Simulation summary

bcc Mo Σ5 (001) twist grain boundary containing Zr, solute on the Mo site 1.7 Å away from the interface plane, boundary area of 0.99 nm² per solute atom | r2SCAN meta-GGA (remark: this method missed its lab check) | impurity segregation energy with respect to the substitutional position in bulk Mo (negative = attractive) -0.37 eV